Q: What does PET-OMat-S (machine-learned potential) give for nickeline (NiAs) in P63/mmc (+3% biaxial strain in the (10-10) plane)?
A: The E_strained − E_unstrained is 12.65 meV/atom and the mean in-plane normal stress in the tension-positive convention is 4.736 GPa.

Q: What does DFT (r2SCAN) give for Yb2AgAuIn4 in Amm2 (-1.5% uniaxial strain along [010])?
A: The E_strained − E_unstrained is 1.114 meV/atom and the tension-positive uniaxial stress is -0.936 GPa.